{"compound": "beryllium oxide", "space_group": "Fm-3m", "method": "LDA", "conduction-band effective mass [m_e]": 0.44}
{"compound": "ordered Cd0.2Zn0.8Se0.6Te0.4", "space_group": "Cm", "system": "biaxial ε∥ = -0.8%, (001) plane", "method": "r2SCAN", "conduction-band effective mass [m_e]": 0.11}
{"compound": "TeBr", "space_group": "P-1", "system": "on the lattice of TeI", "method": "rev-vdW-DF2", "remark": "doubtful: it relaxed to a cell whose proportions differ from the given one's by over 8%", "conduction-band effective mass [m_e]": 0.34}
{"compound": "BeMn2Se2Te", "space_group": "P3m1", "method": "HSE06", "remark": "not the ground state", "conduction-band effective mass [m_e]": 1.00}
{"compound": "C14H18Br2At2N2", "space_group": "P-1", "method": "HSE06", "remark": "doubtful", "conduction-band effective mass [m_e]": 4.20}
{"compound": "K4Au2PBi", "space_group": "Amm2", "system": "+1% uniaxial deformation along [100]", "method": "r2SCAN", "conduction-band effective mass [m_e]": 0.40}
{"compound": "tungsten thiotetrabromide", "space_group": "P-1", "system": "external pressure of 1 GPa", "method": "LDA", "conduction-band effective mass [m_e]": 2.67}
{"compound": "MgSc2O4", "space_group": "Cmce", "system": "lattice fixed to that of MgLu2O4", "method": "AM05", "conduction-band effective mass [m_e]": 1.18}
{"compound": "ordered Ge0.75Si0.25", "space_group": "C2/m", "system": "+1% uniaxial deformation along [100]", "method": "r2SCAN", "remark": "doubtful", "conduction-band effective mass [m_e]": 0.15}
{"compound": "C14H24Si2", "space_group": "C2/m", "method": "rVV10", "remark": "doubtful", "conduction-band effective mass [m_e]": 2.58}
{"compound": "Sr4PBr5", "space_group": "C2/m", "method": "r2SCAN", "conduction-band effective mass [m_e]": 0.53}
{"compound": "Cd3STe2", "space_group": "Imm2", "system": "biaxial ε∥ = -1%, (001) plane", "method": "SOGGA", "conduction-band effective mass [m_e]": 0.07}
{"compound": "PbGeTeO6", "space_group": "P-6c2", "method": "r2SCAN", "conduction-band effective mass [m_e]": 0.41}
{"compound": "zinc indium selenide", "space_group": "P-42m", "method": "HSE06", "conduction-band effective mass [m_e]": 0.15}
{"compound": "21R-silicon carbide", "system": "external pressure of 4 GPa", "measured": "SiC (α, P63mc) at ambient pressure: electron mass 0.6 m_e (averaged effective mass)", "method": "GFN1-xTB (tight binding)", "conduction-band effective mass [m_e]": 0.58}
{"compound": "ordered Ba0.5Sr0.25Ca0.25S", "space_group": "P-1", "method": "r2SCAN", "conduction-band effective mass [m_e]": 0.45}
{"compound": "Sn2PtS6", "space_group": "P-3m1", "method": "revTPSS", "conduction-band effective mass [m_e]": 0.45}
{"compound": "C18H10Cl2O2S2", "space_group": "P-1", "method": "r2SCAN+D3(BJ)", "remark": "doubtful", "conduction-band effective mass [m_e]": 5.47}
{"compound": "MgCu2SiS2Se2", "space_group": "C2", "method": "r2SCAN", "conduction-band effective mass [m_e]": 0.22}
{"compound": "PbBiAsO5", "space_group": "P-1", "method": "PBEsol", "conduction-band effective mass [m_e]": 0.60}
{"compound": "C8H6Se2", "space_group": "P21/c", "system": "at 2 GPa", "method": "LDA", "remark": "doubtful", "conduction-band effective mass [m_e]": 1.58}
{"compound": "Tl4F3Br", "space_group": "Pmmm", "method": "r2SCAN", "conduction-band effective mass [m_e]": 0.36}
{"compound": "ScSbGa2O6", "space_group": "R3", "method": "PBEsol", "conduction-band effective mass [m_e]": 0.82}
{"compound": "CsRbK2Sr4Bi4", "space_group": "I4mm", "system": "+1.6% biaxial strain in the (001) plane", "method": "WC", "conduction-band effective mass [m_e]": 0.16}
{"compound": "AlAsSiS", "space_group": "P3m1", "system": "(0001) biaxial strain, ε∥ = +1%, ε⊥ = 0", "method": "LAK", "conduction-band effective mass [m_e]": 0.59}
{"compound": "C6H16Al2Cl4N2", "space_group": "P-1", "system": "external pressure of 1 GPa", "method": "TASK", "conduction-band effective mass [m_e]": 0.90}
{"compound": "HfZrSeO5", "space_group": "Pm", "system": "-1% uniaxial strain along [010]", "method": "HSE06+D3", "remark": "doubtful: the differences between the cells may be largely numerical noise or rounding", "conduction-band effective mass [m_e]": 0.57}
{"compound": "BaCdTiSe4", "space_group": "P21/m", "system": "(100) biaxial strain, ε∥ = +2%, ε⊥ = 0", "method": "PBEsol", "remark": "doubtful", "conduction-band effective mass [m_e]": 1.52}
{"compound": "Zr3Pt2NiGe3", "space_group": "P3m1", "system": "+1% biaxial strain in the (11-20) plane", "method": "PBEsol", "remark": "doubtful", "conduction-band effective mass [m_e]": 1.15}
{"compound": "C16H12O2", "space_group": "P21/c", "method": "r2SCAN+rVV10", "remark": "doubtful", "conduction-band effective mass [m_e]": 4.28}
{"compound": "ZnIn4P4Se", "space_group": "R3m", "system": "+1.6% biaxial strain in the (0001) plane", "method": "PBEsol", "conduction-band effective mass [m_e]": 0.04}
{"compound": "SAsF3", "space_group": "Pnma", "method": "rev-vdW-DF2", "remark": "doubtful: it relaxed to a cell whose proportions differ from the given one's by over 8%", "conduction-band effective mass [m_e]": 0.82}